{"compound": "PdGeO3", "space_group": "#12", "method": "r²SCAN+rVV10", "average distance from the O site to its first coordination shell [angstrom]": 1.909}
{"compound": "ordered Hf0.5Zr0.5O3", "space_group": "#6", "method": "r²SCAN+D3(BJ)", "average distance from the O site to its first coordination shell [angstrom]": 1.957}
{"compound": "Sn4O5", "space_group": "C2/m", "method": "GGA-PBEsol", "average distance from the O site to its first coordination shell [angstrom]": 2.339}
{"compound": "AuPO2", "space_group": "#6", "method": "r²SCAN+D3(BJ)", "average distance from the O site to its first coordination shell [angstrom]": 1.615}
{"compound": "MnTiVO4", "space_group": "Cm", "method": "GGA-PBEsol", "remark": "not the ground state", "average distance from the O site to its first coordination shell [angstrom]": 2.083}
{"compound": "Ag2HgSiOTe3", "space_group": "#8", "method": "HSE06 hybrid DFT", "average distance from the O site to its first coordination shell [angstrom]": 1.579}
{"compound": "Cu2ZrO3", "space_group": "P21/m", "method": "r²SCAN+D3(BJ)", "average distance from the O site to its first coordination shell [angstrom]": 2.047}
{"compound": "BaPd2O4", "space_group": "#11", "method": "HSE06 hybrid DFT", "average distance from the O site to its first coordination shell [angstrom]": 1.909}